Calculated properties

Compound; Symmetry; Case; Functional; Remark; Result
4H-carborundum; P63mc; (Cl(C)–Ti(Si)) defect complex, 4H polytype, charge +1, spin 1, on the quasi-cubic site of C and the quasi-cubic site of Si, about Cs symmetry, nucleus: Ti with 4 C at 1.96 to 2.38 Å, 1 Cl at 2.41 Å and 1 Si at 2.63 Å, part of the defect and with the most spin; HSE06; "transition-metal guests' couplings missed their lab check; the ground state is unsure; much of the isotropic part may be the PAW potential's error; the orbital term is left out, and may be large"; isotropic part of the ⁴⁷Ti hyperfine tensor 18.2 MHz
interstitial carbon at the Σ = 5 (310)[001] symmetrical tilt grain boundary in fluorite-type CoSi2; -; Γ = 1/0.89 atoms/nm²; RPBE; "not checked against measurements; it's nearly two separate defects in one place"; segregation energy from its most stable form, which pushes one Co off its site into an interstice, in bulk CoSi2 (negative if bound) (most stable site) -1.21 eV
amorphous GaZnO_x (Ga/Zn = 2/1); -; "O atom (bonded to 2 Ga and 1 Zn; 3.60 Å from the defect) at an O vacancy (charge +2; the missing O was bonded to 2 Ga and 1 Zn; nearest metals Zn at 2.2 Å, Ga at 2.9 Å, Ga at 3.4 Å, Ga at 3.4 Å and Zn at 3.4 Å)"; r2SCAN; "such values missed their lab check; a learned potential made the glass; includes a lasting rearrangement of the glass"; "C_Q (e²qQ/h) of ¹⁷O -4.79 MHz; ηQ 0.86"
atomic Cl adsorbed on Si-terminated tetragonal MoSi2(112) precovered with 2.4 (CH3)3CN per nm²; -; lateral cell area: 1.65 nm²; optB88-vdW//rev-vdW-DF2; the same calculation in rev-vdW-DF2 missed its lab check on clean surfaces; binding energy to the surface (negative if bound) -3.76 eV
aqueous Si(OSiH3)F2-OSiH3 + F⁻ reaction (Si–O cleavage, SiO2 cluster model); -; associative pathway, 4 additional explicit waters, etchant concentration 1 mol/L; ωB97M-V/SMD//B3LYP-D4; "this method missed its lab check; the change with temperature is unreliable"; "overall free-energy barrier ΔG‡ (80 °C, largest climb from the reactants or any earlier minimum) 52.4 kJ/mol; base-10 logarithm of the per-bond Eyring rate in s⁻¹ at 80 °C and an etchant concentration of 1 mol L⁻¹ 5.1"
wurtzite GaN; P63mc; Mg on Ga's site, charge -1, C3v symmetry, atom: the defect's Mg, with 4 N as neighbours; r2SCAN; -; "ωE (stiffest axis, all other atoms clamped) 404 cm-1; single-atom vibrational frequency along the axis of intermediate stiffness with all other atoms frozen 403 cm-1; lowest principal Einstein frequency of the atom with the rest of the lattice held fixed 386 cm-1"
CuCl2 bulk; C2/m; etch reaction CuCl2(s) + Htfac(g) → CuCl(tfac)(g) + HCl(g) (tfac = trifluoroacetylacetonate); rev-vdW-DF2//r2SCAN+rVV10; only r2SCAN+rVV10 has a lab check's verdict; energy of the overall reaction per atom removed 1.39 eV
gas-phase reaction SnCpMe3 → SnMe3 + Cp; -; -; a collision-limit estimate on ωB97M-V//PBE0-D3(BJ); not checked against measurements; "upper bound on log10(k∞/s⁻¹) at 300 °C -2.3; upper bound on log10(k∞/s⁻¹) at 400 °C 0.9"
beta-gallium sesquioxide; C2/m; (Al(Ga)–Mg(Ga)) defect complex, charge 0, spin 1/2, on the Ga site with 6 O at a mean 2.00 Å and the Ga site with 6 O at a mean 2.00 Å, about C1 symmetry, nucleus: Ga with 4 O at 1.81 to 1.93 Å, 1.93 Å from the atom with the most spin; r2SCAN on HSE06 geometries; "the isotropic part lacks core polarization; in a test radical the isotropic part was over 25% off the all-electron value"; "⁶⁹Ga isotropic hyperfine coupling -71.8 MHz; anisotropic part (A∥ − a_iso)/2 of the ⁶⁹Ga hyperfine interaction 1.87 MHz"
gas-phase ion-pair formation e⁻ + SiMe2F(NHSiMe3) → SiMe2F⁻ + NHSiMe3⁺ (rearranged) + e⁻; -; -; CCSD(T)//ωB97X-D3(BJ); not checked against measurements; thermochemical threshold at 0 K 9.71 eV
oxygen interstitial near the interface between monoclinic HfO2(001) and amorphous SiO2; -; in m-HfO2, 0.1 Å from interface 1, coordinated to 1 O for q = +2 and 2 Si for q = -2; r2SCAN; "one site in one model; includes a wider rearrangement of the stack; the defect moves or rebonds away from this site; not converged with the cell's size; its depth differs with its charge; the same calculation in HSE06 missed its lab check"; "effective correlation energy U (negative for negative-U behavior), charge state +1 -1.46 eV; effective correlation energy U (negative for negative-U behavior), charge state 0 0.72 eV; effective correlation energy U (negative for negative-U behavior), charge state -1 0.19 eV"
Rh at a Σ = 13 (510)[001] symmetric tilt GB in body-centred cubic Mo; -; Γ = 1/0.76 atoms/nm²; r2SCAN; only its sign was checked against measurements; "change in Griffith work of interfacial separation per solute atom (Rice-Wang, negative if embrittling), solute kept at the site where cleavage finds it -0.66 eV; solute-induced change in work of separation, without solute migration to a more stable surface site -0.14 J m⁻²"
product complex for the gas-phase abstraction reaction IrH(CO)4 + O → Ir(CO)4 + OH; -; triplet spin state; PBE0-D3(BJ)//ωB97X-D3(BJ); "not checked against measurements; strong spin-orbit coupling is left out"; enthalpy relative to the separated reactants at 298 K -142.7 kJ/mol
hydroxylated (0001) slab of wurtzite ZnO (bridging OH: 5.6 nm⁻²); -; "surface Zn atom (bonded to 3 O, and to O of the adsorbate; 1.2 Å below the adsorbate-free surface's top heavy atom) beside the adsorbed product of the step O-SnCl3* + H2O → O-SnCl2(OH)* + HCl (earlier: SnCl4 binds at O-H and loses Cl as HCl), θ = 0.92 nm⁻²"; HSE06 ΔSCF on r2SCAN+rVV10 geometries; "its lab check passed, but had no case like this; the slab has an unscreened polarization field; the slab's own field lowers the top's lines by roughly 0.2 eV against the substrate's; the product may have lower forms"; Zn 2p3/2 binding energy shift relative to the substrate peak 0.32 eV
germanium-doped α-Ga2O3 (R-3c), 3.12% Ga-site substitution, 1.3×10²¹ cm⁻³; -; neutral dopants arranged periodically, fixed undoped r2SCAN cell, without spin-orbit interaction; LAK on r2SCAN geometries; not checked against measurements; "EF − EC (rigid-band approximation, undoped host at the same electron concentration) 1.258 eV; D(EF) for rigid bands of the pure host at matched electron density 2e+21 per eV per cm³"
reaction Al(iPr-amd)Cl2* → Al(iPr-amd)Cl* + Cl* on Al/Cu-terminated η2-CuAl(001) (axes b < c < a); -; iPr-amd: N,N'-diisopropylacetamidinate; rev-vdW-DF2; -; "Al–Cl distance in the transition state, breaking bond 2.89 angstrom; ν‡ (magnitude of the imaginary frequency, fixed slab) 24 cm-1; q_Bader(ads) at the TS -0.58 e; ZPE correction to the forward barrier 0.00 eV"
adatom of Ni on free-standing puckered monolayer SnSe; -; -; HSE06; "the defect holds the carrier little better than the perfect sheet does; the same atoms are lower as another defect; such values missed their lab check"; "E(-/2-) - E_VBM 1.96 eV; E_CBM - E(-/2-) -0.36 eV; ε(-1/-2) vs. vacuum -2.81 eV"
aluminium nitride; F-43m; Ti_Al at the (111) intrinsic stacking fault, net charge +1, measured from its energy in the bulk on whichever side of the polar fault is lower in energy; PBEsol on rescaled r2SCAN geometries (VASP); "not checked against measurements; uncertain by about 0.02 eV from the potential step across the fault"; "E_seg (hexagonal stacking, 0.3 Å from the fault midplane toward the cation face) 0.235 eV; relative energy of the site in a hexagonally stacked layer 2.2 Å from the fault centre towards the anion-terminated face 0.450 eV; E_site at d = 2.8 Å from the fault center (cation-face side, cubic layer) 0.026 eV"
trinickel silicide; Pm-3m; Pd(Ni) defect; optB86b-vdW on r2SCAN geometries; not checked against measurements; Pd impurity formation energy, referenced to bulk Pd and bulk Ni 0.42 eV
N diffusion along the Σ3 (112)[1-10] symmetric tilt grain boundary in bcc W; -; -; PBEsol; the same calculation in r2SCAN missed its lab check; solute segregation energy from the preferred site in bulk tungsten (negative for binding) -1.81 eV
Ir; Fm-3m; Cu-N pair (Cu on Ir's site and interstitial N), 108-site supercell; RPBE on rescaled r2SCAN geometries; not checked against measurements; binding energy of the lowest-energy configuration found (positive = attractive) 0.179 eV
adsorbate layer of CH3CH(CH2)CH3 on NiAl(100) with Al termination; -; lateral cell area: 1.0 nm²; rev-vdW-DF2; -; "eΦ at an adsorbate coverage of 1.0 per nm² 3.95 eV; mean Bader charge per adsorbate at 1.0 per nm² -0.81 e; eΦ at an adsorbate coverage of 2.0 per nm² 3.89 eV; mean Bader charge per adsorbate at 2.0 per nm² -0.79 e; eΦ at an adsorbate coverage of 3.0 per nm² 3.82 eV; mean Bader charge per adsorbate at 3.0 per nm² -0.78 e"
rutile titanium(IV) oxide; P42/mnm; Re(Ti) defect, N↑ − N↓ equivalent to 2 μB at q = +1 and 3 μB at q = 0, higher-lying local minimum at q = +1; HISS; "the carrier changes its orbital on the way; depends on the cell's size; the host also self-traps holes; such barriers missed their lab check, and real ones can be far lower"; Marcus barrier for valence-band hole capture by the 0 charge state 0.76 eV
the reaction Hf(N(CH3)2)4(NH2)* → Hf(HN(CH3)2)(N(CH3)2)3(NH)* on Hf/N-terminated HfN(100); -; -; harmonic transition-state theory on RPBE//rev-vdW-DF2; -; "log10 of the rate constant of the forward reaction in s⁻¹ at 200 °C 0.2; log10 of the rate constant of the forward reaction in s⁻¹ at 300 °C 2.3; log10 of the rate constant of the forward reaction in s⁻¹ at 400 °C 3.8; log10(k_rev/s⁻¹) at 300 °C 3.1"